Be1 Se4 Zn3 [I-42m] by PET-OMat-S+D3(BJ) (machine-learned potential) → ΔHf -0.7 eV atom⁻¹
ordered ZnS0.8Se0.2 [R3m] by PBEsol+D3(BJ) (remark: doubtful: it includes the strain energy of another functional's geometry) → ΔHf -0.8 eV atom⁻¹
BaSrPd2P2 [P-3m1] by revTPSS → ΔHf -0.9 eV atom⁻¹
Cs2Ti2O5 (cesium dititanate) [C2/m] by DFT (r2SCAN) → ΔHf -2.9 eV atom⁻¹
HgIn2Se4 (mercury indium selenide) [P-42m] by PET-OMAD-S (machine-learned potential) → ΔHf -0.4 eV atom⁻¹
Cd3 S2 Te2 Zn1 [R3m] by hybrid DFT (HSE06) → ΔHf -0.7 eV atom⁻¹
Mg4 O1 Te7 [R3] by hybrid DFT (HSE06) (remark: doubtful: it includes the strain energy of another functional's geometry) → ΔHf -0.8 eV atom⁻¹
As3 In6 P1 Sb2 [P-4m2] by DFT (LDA) (remark: doubtful: it includes the strain energy of another functional's geometry) → ΔHf -0.1 eV atom⁻¹
Mg1 P1 Rb1 [P4/nmm] by PBEsol+D3 → ΔHf -0.7 eV atom⁻¹
Ge7 S2 Se2 Te3 [R-3m] by DFT (LDA) (remark: doubtful: it includes the strain energy of another functional's geometry) → ΔHf -0.2 eV atom⁻¹
CsBiSTe [R3m] by DFT (LDA) → ΔHf -0.8 eV atom⁻¹
Al1 Ga1 In2 Te6 [P1] by PBEsol+D3(BJ) (remark: doubtful: it includes the strain energy of another functional's geometry) → ΔHf -0.2 eV atom⁻¹
GaSbO4 (gallium antimonate) [P21/c] by DFT (LDA) → ΔHf -1.7 eV atom⁻¹
Hf3 In1 Ti2 [Cmmm] by MS-PBEl → ΔHf -0.1 eV atom⁻¹
Bi1 Br3 Sr3 [Pm-3m] by hybrid DFT (HSE06) (remark: doubtful: it includes the strain energy of another functional's geometry) → ΔHf -1.9 eV atom⁻¹
Ba2 Nb2 O7 [C2/m] by DFT (LDA) → ΔHf -3.2 eV atom⁻¹
Ag1 Al3 Sc4 [Pmmm] by DFT (PBEsol) → ΔHf -0.4 eV atom⁻¹
Zn4S3Te [P-4m2] by SCAN (remark: doubtful: it includes the strain energy of another functional's geometry) → ΔHf -0.8 eV atom⁻¹
Mo5 Ta3 [Amm2] by DFT (LDA) (remark: doubtful: it includes the strain energy of another functional's geometry) → ΔHf -0.1 eV atom⁻¹
Al1 Ba1 Ge1 In2 [Imm2] by hybrid DFT (HSE06) → ΔHf -0.3 eV atom⁻¹
Y2HfN3 [I4/mmm] by rev-vdW-DF2 → ΔHf -2.0 eV atom⁻¹
NbIr2Cu [P4/mmm] by RPA@r2SCAN → ΔHf -0.4 eV atom⁻¹
WPtGe [P4/nmm] by DFT (LDA) → ΔHf -0.1 eV atom⁻¹
As1 Ga4 In1 Sb4 [R3m] by SCAN (remark: doubtful: it includes the strain energy of another functional's geometry) → ΔHf -0.2 eV atom⁻¹